{"compound": "RbK2LaI6", "space_group": "R3", "method": "r2SCAN+rVV10", "quadrupole coupling size (La) [MHz]": 4.29, "highest NQR line (La) [MHz]": 0.919}